DFT results

Compound	Symmetry	Case	Functional	Remark	Result
O interstitial near the amorphous HfO2/amorphous InGaZn4O7 interface	-	0.1 Å into the amorphous InGaZn4O7 from interface 2, bonded to 2 O at charge +2, bonded to 1 Ga + 1 Hf + 1 Zn at charge -2	DFT (r2SCAN)	one site in one model; the glass itself may hold the carrier; the same calculation in HSE06 missed its lab check	transition level above valence band of amorphous InGaZn4O7 (+1/0) 0.86 eV
V2AlC	P63/mmc	O trapped at a vacancy of C	PBEsol on rescaled r2SCAN geometries	not checked against measurements	log10 of the vacancies per host atom needed to trap half of the O (100 °C) -20.9; log10 of the vacancies per host atom needed to trap half of the O (400 °C) -11.9; log10 of the vacancies per host atom needed to trap half of the O (800 °C) -7.7